Relaxed structures from a DFT study of the C vacancy at the C core of the basal 90° Shockley partial in SiC (P63mc)

They can include metastable forms and reference structures, such as a clean host or a free molecule. Learned potentials proposed many of the starting structures, and made any amorphous part.

The defect in the dipole's cell (C447Si448, charge -2), relaxed in r2SCAN:
895
Lattice="19.5304 -20.1947 -1.4829 17.7455 20.1947 1.5496 0 0 12.3107" pbc="T T T"
C 7.036 -2.955 -0.08
Si 5.339 -2.249 -0.076
C 19.108 -17.97 0.002
Si 20.899 -17.345 -0.002
C 15.693 -15.424 0.016
C 20.986 -15.45 0.012
Si 17.462 -14.804 0.016
Si 22.775 -14.822 0.016
C 17.502 -12.908 0.026
C 22.816 -12.917 0.031
Si 15.736 -12.28 0.027
Si 21.042 -12.284 0.03
C 10.429 -10.414 0.024
C 15.738 -10.399 0.036
C 21.054 -10.39 0.039
Si 13.964 -9.783 0.034
Si 19.274 -9.76 0.04
Si 24.621 -9.74 0.046
C 8.652 -7.94 0.003
C 13.944 -7.903 0.044
C 19.253 -7.865 0.049
Si 10.421 -7.339 0.024
C 10.412 -5.476 0.037
C 31.82 -5.318 0.044
Si 6.952 -4.829 -0.031
Si 28.184 -4.552 0.046
C 33.749 -2.813 0.027
C 28.175 -2.585 0.036
Si 31.975 -2.142 0.026
Si 26.388 -12.308 0.05
C 26.401 -10.392 0.051
C 24.619 -7.826 0.051
C 29.975 -7.822 0.054
Si 15.7 -7.263 0.05
Si 21.025 -7.227 0.051
Si 26.404 -7.164 0.053
C 15.647 -5.38 0.065
C 20.969 -5.338 0.06
C 26.387 -5.249 0.057
Si 12.146 -4.814 0.069
Si 17.394 -4.729 0.065
Si 22.74 -4.685 0.061
C 12.088 -2.933 0.112
C 17.27 -2.837 0.077
C 22.613 -2.797 0.069
Si 15.472 -2.224 0.087
Si 20.791 -2.183 0.071
Si 26.209 -2.049 0.068
C 15.199 -0.342 0.1
C 20.549 -0.302 0.076
C 25.78 -0.222 0.108
Si 13.329 0.251 0.128
Si 18.753 0.32 0.081
Si 24.021 0.361 0.083
Si 10.336 -2.372 0.151
C 9.807 -0.561 0.514
C 8.266 -0.554 1.166
Si 4.724 0.3 1.424
Si 18.244 -17.335 1.544
Si 7.771 -7.344 1.538
C 7.785 -5.486 1.523
C 4.445 -2.874 1.47
Si 7.883 -2.387 1.466
Si 2.717 -2.213 1.478
C 2.917 -0.316 1.458
C 29.664 -0.184 1.513
Si 36.689 0.332 1.546
Si 31.424 0.38 1.541
C 4.922 2.191 1.469
Si 6.754 2.786 1.48
C 6.81 4.689 1.515
Si 10.43 10.443 1.544
C 15.804 12.306 1.537
C 21.108 12.288 1.538
Si 17.588 12.931 1.535
Si 22.881 12.896 1.539
Si 12.244 12.979 1.536
C 17.653 14.824 1.521
C 22.924 14.776 1.52
Si 14.104 15.487 1.523
Si 19.442 15.453 1.516
C 19.566 17.351 1.493
Si 17.818 17.996 1.499
C 23.655 -15.465 1.554
C 18.332 -15.441 1.553
Si 14.83 -14.782 1.556
Si 20.109 -14.811 1.553
C 14.858 -12.895 1.564
C 20.153 -12.912 1.566
C 25.488 -12.938 1.585
Si 13.089 -12.277 1.564
Si 18.383 -12.284 1.567
Si 23.712 -12.288 1.575
C 13.088 -10.406 1.57
C 18.391 -10.395 1.576
C 23.727 -10.385 1.582
Si 11.313 -9.806 1.563
Si 16.615 -9.768 1.576
Si 21.944 -9.75 1.581
Si 27.293 -9.738 1.592
C 11.302 -7.937 1.565
C 16.591 -7.879 1.586
C 21.93 -7.849 1.588
C 27.299 -7.813 1.592
Si 13.057 -7.301 1.582
Si 18.355 -7.244 1.589
Si 23.71 -7.201 1.591
Si 29.082 -7.157 1.591
C 13.023 -5.428 1.602
C 18.297 -5.357 1.6
C 23.666 -5.308 1.597
C 29.097 -5.228 1.586
Si 9.547 -4.909 1.59
Si 14.757 -4.756 1.607
Si 20.056 -4.711 1.6
Si 30.93 -4.65 1.581
Si 25.449 -4.631 1.598
C 9.557 -3.08 1.646
C 14.651 -2.864 1.631
C 19.928 -2.82 1.609
C 31.012 -2.758 1.57
C 25.344 -2.743 1.607
Si 18.121 -2.202 1.613
Si 34.677 -2.184 1.563
Si 23.484 -2.145 1.608
Si 29.214 -2.022 1.563
C 17.89 -0.318 1.617
C 23.178 -0.276 1.619
C 34.897 -0.292 1.55
Si 16.073 0.302 1.63
Si 21.4 0.337 1.613
C 10.491 2.092 1.647
C 15.917 2.196 1.615
C 21.236 2.232 1.601
C 31.594 2.275 1.556
C 26.425 2.384 1.594
Si 12.287 2.764 1.627
Si 17.687 2.832 1.604
Si 22.984 2.871 1.597
Si 33.359 2.878 1.557
Si 28.163 3.004 1.563
C 12.228 4.666 1.592
C 17.604 4.723 1.587
C 22.915 4.762 1.584
C 28.177 4.866 1.567
Si 8.62 5.289 1.565
Si 14.012 5.325 1.587
Si 19.374 5.362 1.583
Si 24.666 5.422 1.58
Si 29.945 5.442 1.567
C 8.635 7.22 1.555
C 13.987 7.234 1.57
C 19.335 7.258 1.57
C 24.642 7.301 1.572
C 29.954 7.319 1.574
Si 12.201 7.861 1.564
Si 17.556 7.876 1.567
Si 22.871 7.894 1.568
Si 28.178 7.916 1.572
C 12.205 9.775 1.55
C 17.551 9.768 1.554
C 22.86 9.772 1.557
Si 15.776 10.404 1.55
Si 21.093 10.399 1.553
Si 26.4 10.385 1.563
Si 12.869 -2.265 1.656
C 12.546 -0.385 1.732
Si 26.641 0.513 1.662
Si 10.689 0.198 1.894
Si 7.48 0.209 2.794
C 5.613 -0.355 2.919
C 7.011 -2.98 3.012
Si 5.335 -2.251 3
Si 2.068 0.323 3.004
Si 28.799 0.531 3.039
C 7.674 2.111 2.997
C 2.238 2.215 3.018
Si 4.046 2.833 3.012
C 16.908 17.362 3.043
C 19.107 -17.969 3.081
Si 20.898 -17.344 3.077
C 15.693 -15.424 3.093
C 20.984 -15.449 3.09
Si 17.461 -14.804 3.094
Si 22.773 -14.822 3.094
C 17.502 -12.908 3.104
C 22.815 -12.917 3.109
Si 15.736 -12.281 3.104
Si 21.042 -12.284 3.107
Si 26.389 -12.307 3.128
C 10.43 -10.415 3.101
C 15.738 -10.399 3.113
C 21.054 -10.389 3.117
C 26.401 -10.392 3.128
Si 13.964 -9.785 3.111
Si 19.274 -9.76 3.117
Si 24.622 -9.74 3.124
C 8.65 -7.949 3.082
C 13.944 -7.905 3.119
C 19.253 -7.865 3.126
C 24.619 -7.826 3.129
C 29.976 -7.822 3.132
Si 10.424 -7.359 3.107
Si 15.7 -7.264 3.126
Si 21.026 -7.227 3.128
Si 26.404 -7.164 3.131
C 10.417 -5.51 3.123
C 15.649 -5.38 3.141
C 20.97 -5.338 3.137
C 31.82 -5.318 3.122
C 26.387 -5.249 3.135
Si 6.939 -4.852 3.052
Si 12.145 -4.824 3.144
Si 17.397 -4.73 3.142
Si 22.741 -4.685 3.138
Si 28.184 -4.552 3.124
C 22.614 -2.797 3.145
C 33.75 -2.813 3.105
C 28.174 -2.585 3.113
Si 20.792 -2.183 3.146
Si 31.975 -2.143 3.104
Si 26.209 -2.049 3.146
C 20.549 -0.302 3.149
C 32.265 -0.262 3.083
Si 34.045 0.346 3.089
C 18.591 2.215 3.144
C 34.213 2.239 3.095
C 23.853 2.259 3.137
C 29.008 2.399 3.095
Si 9.535 2.695 3.145
Si 20.349 2.849 3.138
Si 30.761 2.932 3.096
Si 25.57 2.95 3.132
C 9.522 4.627 3.121
C 14.928 4.706 3.13
C 20.268 4.739 3.124
C 25.542 4.826 3.12
C 30.814 4.815 3.105
Si 5.925 5.343 3.053
Si 11.316 5.294 3.125
Si 16.704 5.35 3.124
Si 22.029 5.379 3.121
Si 27.3 5.456 3.109
C 11.308 7.217 3.106
C 16.668 7.25 3.109
C 21.994 7.27 3.109
C 27.294 7.325 3.11
Si 9.53 7.867 3.095
Si 14.882 7.87 3.106
Si 20.22 7.882 3.107
Si 25.52 7.908 3.109
C 9.537 9.789 3.084
C 14.882 9.769 3.092
C 20.209 9.768 3.094
C 25.513 9.776 3.102
Si 13.105 10.416 3.088
Si 18.44 10.402 3.09
Si 23.741 10.387 3.096
C 13.13 12.326 3.076
C 18.462 12.298 3.076
C 23.744 12.264 3.082
Si 14.923 12.944 3.075
Si 20.239 12.919 3.074
C 14.984 14.838 3.063
C 20.298 14.808 3.058
Si 22.078 15.424 3.054
Si 16.784 15.465 3.058
C 12.086 -2.94 3.184
C 17.278 -2.838 3.154
Si 10.324 -2.405 3.213
Si 15.486 -2.223 3.166
C 15.243 -0.339 3.188
C 25.779 -0.221 3.186
Si 13.42 0.274 3.232
Si 18.754 0.321 3.152
Si 24.02 0.361 3.16
C 13.233 2.166 3.173
Si 15.01 2.813 3.155
C 9.895 -0.574 3.533
C 8.313 -0.555 4.216
Si 7.897 -2.388 4.529
C 2.94 -0.316 4.53
Si 4.765 0.296 4.487
C 4.936 2.188 4.54
Si 6.774 2.771 4.543
Si 18.244 -17.334 4.622
C 23.656 -15.467 4.628
C 18.331 -15.44 4.631
Si 14.83 -14.782 4.634
Si 20.109 -14.811 4.631
C 14.859 -12.896 4.642
C 20.153 -12.911 4.644
Si 13.09 -12.279 4.642
Si 18.383 -12.284 4.644
C 13.089 -10.409 4.648
Si 11.314 -9.812 4.643
C 11.305 -7.947 4.647
Si 7.77 -7.351 4.617
C 7.784 -5.494 4.603
C 4.446 -2.872 4.551
C 31.011 -2.758 4.647
Si 2.721 -2.212 4.557
Si 34.677 -2.184 4.641
Si 29.214 -2.022 4.64
C 34.897 -0.292 4.63
C 29.663 -0.184 4.59
Si 36.689 0.332 4.626
Si 31.423 0.38 4.618
C 31.594 2.275 4.633
Si 33.358 2.878 4.635
Si 28.163 3.003 4.64
C 6.817 4.679 4.588
C 28.177 4.866 4.645
Si 8.625 5.284 4.645
Si 29.945 5.441 4.645
C 8.636 7.218 4.635
C 13.989 7.236 4.648
C 19.337 7.258 4.648
C 24.642 7.3 4.65
Si 12.202 7.863 4.643
Si 17.557 7.877 4.646
Si 22.87 7.891 4.647
Si 28.179 7.915 4.649
C 12.206 9.776 4.629
C 17.551 9.769 4.632
C 22.858 9.768 4.636
Si 10.43 10.444 4.622
Si 15.777 10.405 4.629
Si 21.091 10.396 4.632
Si 26.399 10.379 4.642
C 15.804 12.307 4.616
C 21.104 12.284 4.617
Si 17.588 12.931 4.613
Si 22.875 12.887 4.617
Si 12.245 12.979 4.614
C 17.652 14.823 4.6
C 22.914 14.765 4.6
Si 14.104 15.487 4.601
Si 19.442 15.452 4.594
C 19.564 17.349 4.574
Si 17.817 17.995 4.579
C 18.013 19.891 4.568
C 25.488 -12.94 4.66
Si 23.712 -12.288 4.652
C 18.391 -10.395 4.654
C 23.727 -10.385 4.66
Si 16.615 -9.769 4.653
Si 21.944 -9.75 4.658
Si 27.293 -9.738 4.669
C 16.592 -7.88 4.662
C 21.93 -7.849 4.666
C 27.299 -7.813 4.67
Si 13.059 -7.306 4.659
Si 18.356 -7.245 4.666
Si 23.71 -7.201 4.669
Si 29.082 -7.157 4.669
C 13.027 -5.433 4.676
C 18.3 -5.358 4.676
C 23.666 -5.308 4.675
C 29.097 -5.228 4.664
Si 9.549 -4.926 4.664
Si 14.761 -4.76 4.682
Si 20.059 -4.712 4.677
Si 30.93 -4.65 4.659
Si 25.448 -4.631 4.676
C 9.561 -3.099 4.714
C 14.661 -2.867 4.704
C 19.934 -2.821 4.685
C 25.343 -2.743 4.685
Si 12.881 -2.268 4.724
Si 18.133 -2.203 4.689
Si 23.483 -2.145 4.685
C 17.913 -0.318 4.696
C 23.176 -0.276 4.696
Si 16.112 0.305 4.71
Si 21.397 0.337 4.69
Si 26.64 0.512 4.74
C 10.508 2.08 4.724
C 15.93 2.199 4.695
C 21.234 2.231 4.679
C 26.424 2.384 4.672
Si 12.302 2.765 4.708
Si 17.694 2.835 4.683
Si 22.983 2.871 4.675
C 12.233 4.668 4.67
C 17.608 4.725 4.666
C 22.915 4.762 4.662
Si 14.017 5.328 4.666
Si 19.376 5.363 4.662
Si 24.666 5.421 4.658
C 29.954 7.318 4.651
C 12.588 -0.384 4.801
Si 10.722 0.183 4.955
Si 7.513 0.211 5.88
C 5.641 -0.355 5.996
Si 6.948 -4.842 6.131
C 7.029 -2.964 6.089
Si 5.347 -2.247 6.077
Si 2.084 0.322 6.078
Si 28.798 0.53 6.117
C 7.684 2.105 6.071
C 2.244 2.215 6.092
Si 4.053 2.83 6.084
Si 5.927 5.339 6.125
C 14.984 14.838 6.141
C 20.298 14.808 6.137
Si 22.078 15.425 6.133
Si 16.785 15.465 6.137
C 16.908 17.361 6.123
C 19.108 -17.969 6.157
Si 20.9 -17.343 6.151
C 15.693 -15.424 6.171
C 20.985 -15.449 6.167
Si 17.461 -14.804 6.171
Si 22.775 -14.823 6.169
C 17.502 -12.909 6.181
C 22.816 -12.918 6.186
Si 15.736 -12.281 6.182
Si 21.042 -12.284 6.185
Si 26.389 -12.308 6.204
C 10.43 -10.416 6.181
C 15.739 -10.4 6.19
C 21.054 -10.389 6.195
C 26.401 -10.392 6.205
Si 13.965 -9.786 6.189
Si 19.274 -9.76 6.195
Si 24.621 -9.739 6.201
C 8.651 -7.947 6.163
C 13.946 -7.907 6.197
C 19.253 -7.865 6.204
C 24.619 -7.826 6.207
C 29.976 -7.822 6.209
Si 10.426 -7.36 6.187
Si 15.702 -7.267 6.203
Si 21.025 -7.227 6.206
Si 26.403 -7.164 6.209
C 10.421 -5.51 6.203
C 15.655 -5.385 6.215
C 20.969 -5.339 6.215
C 31.82 -5.318 6.2
C 26.387 -5.249 6.212
Si 12.152 -4.831 6.216
Si 17.402 -4.732 6.218
Si 22.741 -4.685 6.216
Si 28.184 -4.552 6.201
C 17.29 -2.841 6.228
C 22.614 -2.797 6.224
C 33.749 -2.813 6.183
C 28.174 -2.585 6.191
Si 15.505 -2.226 6.236
Si 20.793 -2.184 6.226
Si 31.974 -2.142 6.182
Si 26.208 -2.049 6.224
C 20.551 -0.303 6.231
C 32.264 -0.262 6.16
Si 18.757 0.32 6.236
Si 34.044 0.347 6.167
Si 24.019 0.361 6.238
C 18.592 2.214 6.225
C 34.212 2.24 6.173
C 23.853 2.259 6.215
C 29.008 2.398 6.173
Si 9.545 2.664 6.226
Si 15.016 2.814 6.235
Si 20.349 2.849 6.218
Si 30.761 2.932 6.174
Si 25.57 2.95 6.21
C 9.528 4.611 6.202
C 14.93 4.705 6.208
C 20.268 4.738 6.203
C 25.542 4.826 6.198
C 30.814 4.815 6.183
Si 11.317 5.287 6.204
Si 16.706 5.35 6.203
Si 22.029 5.378 6.199
Si 27.3 5.455 6.186
C 11.308 7.213 6.184
C 16.668 7.249 6.187
C 21.994 7.269 6.188
C 27.294 7.325 6.188
Si 9.531 7.868 6.172
Si 14.882 7.868 6.185
Si 20.22 7.881 6.186
Si 25.52 7.907 6.188
C 9.538 9.79 6.161
C 14.882 9.768 6.171
C 20.209 9.768 6.173
C 25.513 9.774 6.182
Si 13.105 10.416 6.166
Si 18.44 10.402 6.17
Si 23.74 10.385 6.174
C 13.13 12.326 6.155
C 18.462 12.298 6.155
C 23.743 12.261 6.16
Si 14.923 12.944 6.153
Si 20.239 12.918 6.153
C 12.101 -2.948 6.25
Si 10.335 -2.425 6.26
C 15.278 -0.341 6.255
C 25.778 -0.222 6.264
Si 13.471 0.27 6.291
C 13.245 2.16 6.252
C 9.932 -0.594 6.568
C 8.367 -0.538 7.318
C 4.458 -2.866 7.63
Si 7.917 -2.366 7.609
Si 2.729 -2.21 7.634
C 2.954 -0.315 7.608
Si 4.786 0.297 7.567
C 4.94 2.189 7.614
Si 6.772 2.773 7.616
C 18.022 19.892 7.644
Si 18.245 -17.334 7.698
C 23.657 -15.467 7.705
C 18.332 -15.441 7.708
Si 14.83 -14.782 7.712
Si 20.11 -14.811 7.708
C 14.859 -12.895 7.72
C 20.154 -12.912 7.721
C 25.488 -12.941 7.737
Si 13.09 -12.279 7.72
Si 18.383 -12.284 7.722
Si 23.713 -12.289 7.729
C 13.089 -10.408 7.726
C 18.391 -10.395 7.732
C 23.727 -10.385 7.737
Si 11.315 -9.81 7.723
Si 16.615 -9.769 7.732
Si 21.944 -9.75 7.736
Si 27.293 -9.739 7.747
C 11.306 -7.944 7.728
C 16.592 -7.88 7.742
C 21.93 -7.849 7.744
C 27.299 -7.814 7.747
Si 7.773 -7.339 7.696
Si 13.062 -7.307 7.737
Si 18.355 -7.245 7.745
Si 23.71 -7.201 7.746
Si 29.082 -7.158 7.747
C 7.792 -5.475 7.684
C 13.035 -5.435 7.75
C 29.097 -5.229 7.741
Si 9.559 -4.913 7.744
Si 30.929 -4.651 7.737
C 31.011 -2.758 7.725
Si 34.677 -2.184 7.718
Si 29.214 -2.022 7.718
C 34.898 -0.292 7.705
C 29.663 -0.184 7.668
Si 36.69 0.333 7.7
Si 31.422 0.381 7.696
C 31.593 2.276 7.711
C 26.424 2.384 7.749
Si 33.358 2.878 7.713
Si 28.163 3.003 7.718
C 12.227 4.649 7.748
C 6.817 4.681 7.66
C 17.606 4.723 7.745
C 22.915 4.762 7.74
C 28.177 4.866 7.723
Si 8.623 5.289 7.715
Si 14.012 5.318 7.743
Si 19.375 5.362 7.741
Si 24.666 5.422 7.736
Si 29.945 5.441 7.723
C 8.635 7.22 7.708
C 13.986 7.229 7.725
C 19.336 7.258 7.727
C 24.642 7.3 7.728
C 29.954 7.318 7.729
Si 12.201 7.86 7.721
Si 17.556 7.876 7.725
Si 22.871 7.892 7.726
Si 28.179 7.914 7.728
C 12.206 9.774 7.706
C 17.551 9.769 7.711
C 22.859 9.769 7.716
Si 10.43 10.444 7.7
Si 15.777 10.404 7.708
Si 21.092 10.397 7.71
Si 26.399 10.379 7.721
C 15.804 12.306 7.694
C 21.106 12.286 7.695
Si 17.589 12.931 7.692
Si 22.878 12.892 7.695
Si 12.245 12.979 7.692
C 17.654 14.823 7.678
C 22.92 14.772 7.678
Si 14.104 15.487 7.678
Si 19.443 15.453 7.673
C 19.568 17.351 7.653
Si 17.821 17.996 7.657
C 18.298 -5.358 7.756
C 23.666 -5.308 7.753
Si 14.771 -4.767 7.757
Si 20.058 -4.712 7.757
Si 25.448 -4.631 7.754
C 9.579 -3.082 7.78
C 14.69 -2.88 7.772
C 19.932 -2.822 7.766
C 25.343 -2.743 7.763
Si 12.928 -2.289 7.78
Si 18.129 -2.204 7.772
Si 23.483 -2.145 7.764
C 12.679 -0.412 7.831
C 17.906 -0.32 7.782
C 23.177 -0.277 7.775
Si 16.099 0.3 7.801
Si 21.398 0.336 7.77
Si 26.64 0.512 7.817
C 10.512 2.01 7.827
C 15.925 2.194 7.779
C 21.235 2.231 7.758
Si 12.299 2.735 7.79
Si 17.692 2.832 7.765
Si 22.983 2.871 7.753
Si 10.854 0.026 7.998
Si 7.562 0.236 9.014
C 5.662 -0.347 9.085
Si 2.078 0.324 9.149
C 7.675 2.131 9.147
C 19.109 -17.969 9.234
Si 20.9 -17.344 9.228
C 15.693 -15.424 9.249
C 20.986 -15.449 9.244
Si 17.462 -14.804 9.249
Si 22.775 -14.823 9.247
C 8.654 -7.941 9.239
Si 6.96 -4.811 9.213
C 7.055 -2.921 9.179
Si 10.425 -2.315 9.246
Si 5.357 -2.236 9.158
C 32.265 -0.262 9.238
Si 34.045 0.346 9.244
Si 28.798 0.53 9.196
C 2.243 2.216 9.167
C 34.213 2.24 9.25
Si 4.053 2.831 9.159
Si 5.927 5.339 9.201
Si 9.53 7.866 9.248
C 9.538 9.789 9.238
C 14.881 9.765 9.249
Si 13.105 10.415 9.244
Si 18.441 10.402 9.247
C 13.13 12.326 9.232
C 18.464 12.299 9.233
C 23.747 12.268 9.238
Si 14.923 12.944 9.231
Si 20.242 12.921 9.231
C 14.984 14.838 9.219
C 20.303 14.811 9.215
Si 22.084 15.431 9.211
Si 16.784 15.466 9.214
C 16.908 17.362 9.199
C 17.502 -12.908 9.259
C 22.816 -12.918 9.264
Si 15.736 -12.28 9.26
Si 21.042 -12.284 9.263
Si 26.389 -12.308 9.282
C 10.43 -10.414 9.259
C 15.738 -10.399 9.269
C 21.054 -10.39 9.272
C 26.401 -10.393 9.283
Si 13.964 -9.784 9.268
Si 19.274 -9.76 9.273
Si 24.621 -9.74 9.279
C 13.945 -7.904 9.278
C 19.253 -7.865 9.283
C 24.619 -7.826 9.284
C 29.975 -7.823 9.287
Si 10.427 -7.35 9.266
Si 15.701 -7.266 9.283
Si 21.025 -7.227 9.284
Si 26.403 -7.164 9.286
C 10.427 -5.495 9.278
C 15.651 -5.384 9.298
C 20.969 -5.339 9.294
C 31.82 -5.318 9.277
C 26.387 -5.249 9.29
Si 12.159 -4.828 9.288
Si 17.398 -4.731 9.299
Si 22.74 -4.685 9.294
Si 28.184 -4.552 9.279
C 12.134 -2.955 9.306
C 17.281 -2.841 9.312
C 22.614 -2.797 9.303
C 33.749 -2.813 9.26
C 28.174 -2.585 9.269
Si 15.489 -2.23 9.326
Si 20.791 -2.183 9.305
Si 31.975 -2.142 9.259
Si 26.209 -2.049 9.302
C 20.55 -0.303 9.311
C 25.779 -0.222 9.342
Si 18.755 0.319 9.318
Si 24.02 0.361 9.316
C 13.227 2.139 9.337
C 18.592 2.213 9.304
C 23.853 2.259 9.293
C 29.008 2.399 9.251
Si 9.52 2.691 9.28
Si 15.003 2.801 9.316
Si 20.349 2.849 9.296
Si 30.761 2.932 9.252
Si 25.57 2.95 9.288
C 9.521 4.623 9.263
C 14.921 4.695 9.287
C 20.268 4.738 9.281
C 25.542 4.826 9.276
C 30.814 4.815 9.26
Si 11.311 5.283 9.277
Si 16.7 5.345 9.282
Si 22.029 5.379 9.278
Si 27.3 5.456 9.264
C 11.308 7.211 9.26
C 16.665 7.246 9.265
C 21.994 7.27 9.267
C 27.294 7.325 9.266
Si 14.878 7.863 9.263
Si 20.22 7.882 9.264
Si 25.52 7.908 9.266
C 20.21 9.77 9.252
C 25.513 9.776 9.261
Si 23.742 10.389 9.252
C 15.244 -0.348 9.352
Si 13.407 0.243 9.4
C 8.286 -0.411 10.578
Si 4.754 0.299 10.638
C 4.452 -2.865 10.701
Si 7.935 -2.286 10.707
Si 2.723 -2.21 10.708
C 2.934 -0.315 10.677
C 29.664 -0.184 10.746
C 4.932 2.189 10.693
Si 6.764 2.779 10.701
C 6.814 4.684 10.741
Si 19.443 15.454 10.749
C 19.567 17.351 10.726
Si 17.82 17.996 10.732
C 18.019 19.892 10.717
Si 18.245 -17.335 10.776
C 23.656 -15.466 10.784
C 18.332 -15.441 10.786
Si 14.83 -14.782 10.789
Si 20.11 -14.812 10.786
C 14.858 -12.895 10.797
C 20.154 -12.912 10.799
C 25.488 -12.939 10.816
Si 13.089 -12.278 10.797
Si 18.383 -12.284 10.8
Si 23.712 -12.288 10.807
C 13.088 -10.407 10.804
C 18.391 -10.395 10.809
C 23.727 -10.385 10.815
Si 11.314 -9.807 10.8
Si 16.615 -9.769 10.81
Si 21.944 -9.75 10.814
Si 27.293 -9.739 10.824
C 11.304 -7.94 10.804
C 16.591 -7.879 10.821
C 21.93 -7.849 10.822
C 27.299 -7.814 10.825
Si 7.785 -7.324 10.771
Si 13.058 -7.3 10.817
Si 18.355 -7.244 10.823
Si 23.71 -7.201 10.824
Si 29.082 -7.158 10.824
C 7.813 -5.451 10.755
C 13.023 -5.426 10.835
C 18.297 -5.358 10.835
C 23.666 -5.308 10.831
C 29.097 -5.229 10.819
Si 9.576 -4.845 10.798
Si 14.758 -4.759 10.839
Si 20.056 -4.711 10.835
Si 30.929 -4.651 10.814
Si 25.448 -4.631 10.832
C 9.629 -2.953 10.818
C 19.929 -2.821 10.844
C 31.011 -2.758 10.803
C 25.344 -2.743 10.84
Si 34.677 -2.184 10.795
Si 23.483 -2.145 10.842
Si 29.214 -2.022 10.796
C 34.898 -0.292 10.782
Si 21.399 0.337 10.848
Si 36.69 0.332 10.776
Si 31.423 0.381 10.774
C 10.407 2.033 10.848
C 21.236 2.231 10.835
C 31.594 2.275 10.789
C 26.425 2.384 10.827
Si 17.689 2.831 10.841
Si 22.984 2.871 10.831
Si 33.359 2.878 10.79
Si 28.163 3.004 10.796
C 12.207 4.633 10.823
C 17.604 4.722 10.822
C 22.915 4.762 10.818
C 28.177 4.866 10.8
Si 8.621 5.286 10.792
Si 14 5.308 10.821
Si 19.374 5.362 10.817
Si 24.666 5.422 10.814
Si 29.945 5.442 10.801
C 8.635 7.218 10.786
C 13.981 7.223 10.803
C 19.335 7.257 10.804
C 24.642 7.301 10.806
C 29.954 7.319 10.807
Si 12.199 7.859 10.797
Si 17.555 7.875 10.802
Si 22.871 7.894 10.804
Si 28.178 7.916 10.806
C 12.205 9.773 10.784
C 17.551 9.768 10.788
C 22.861 9.773 10.793
Si 10.43 10.443 10.777
Si 15.776 10.404 10.784
Si 21.095 10.401 10.787
Si 26.4 10.384 10.798
C 15.804 12.306 10.771
C 21.112 12.292 10.773
Si 17.589 12.931 10.769
Si 22.885 12.902 10.773
Si 12.244 12.979 10.769
C 17.654 14.824 10.755
C 22.932 14.785 10.756
Si 14.104 15.487 10.756
C 14.651 -2.871 10.86
Si 12.862 -2.273 10.876
Si 18.124 -2.203 10.851
C 12.462 -0.43 10.916
C 17.899 -0.319 10.86
C 23.178 -0.276 10.853
Si 16.086 0.298 10.879
Si 26.641 0.513 10.894
C 15.922 2.192 10.855
Si 12.252 2.708 10.855
Si 10.186 0.124 11.06
Si 7.367 0.235 12.094
C 5.556 -0.351 12.179
Si 2.073 0.322 12.229
C 2.241 2.215 12.247
Si 4.049 2.831 12.241
C 32.265 -0.262 12.315
Si 34.045 0.346 12.321
Si 28.799 0.531 12.272
C 7.635 2.122 12.253
C 34.213 2.239 12.328
C 29.009 2.399 12.329
Si 30.761 2.932 12.33
C 9.514 4.618 12.349
C 30.814 4.816 12.338
Si 5.926 5.341 12.282
Si 27.3 5.456 12.342
C 11.306 7.211 12.337
C 16.664 7.245 12.342
C 21.993 7.27 12.343
C 27.294 7.325 12.344
Si 9.529 7.866 12.326
Si 14.879 7.865 12.338
Si 20.219 7.882 12.34
Si 25.52 7.91 12.343
C 9.537 9.789 12.316
C 14.881 9.766 12.324
C 20.21 9.77 12.327
C 25.514 9.778 12.337
Si 13.104 10.415 12.32
Si 18.44 10.403 12.324
Si 23.746 10.395 12.329
C 13.13 12.326 12.309
C 18.464 12.3 12.309
C 23.755 12.278 12.315
Si 14.923 12.944 12.307
Si 20.242 12.922 12.308
C 14.984 14.838 12.296
C 20.301 14.812 12.291
Si 22.082 15.432 12.286
Si 16.784 15.466 12.291
C 16.908 17.362 12.275
C 13.205 2.148 12.4
C 18.591 2.214 12.38
C 23.854 2.259 12.371
Si 9.5 2.682 12.38
Si 14.992 2.8 12.385
Si 20.349 2.849 12.372
Si 25.57 2.951 12.365
C 14.918 4.695 12.363
C 20.268 4.738 12.358
C 25.543 4.826 12.353
Si 11.309 5.283 12.355
Si 16.698 5.344 12.357
Si 22.029 5.379 12.354
C 18.016 19.892 13.796
